{"compound": "dissociation of cyclo[CH2CH2CHCHCH]* into CpH* and H* on the Rh(100) surface", "method": "optB88-vdW//rev-vdW-DF2", "remark": "the same calculation in rev-vdW-DF2 missed its lab check", "activation barrier from the adsorbed reactant [eV]": 0.32}